When Co3PtSiGe (No. 6) is calculated with DFT (r2SCAN) (remark: doubtful: it includes the strain energy of another functional's geometry), the ΔH_f is -0.20 eV/atom.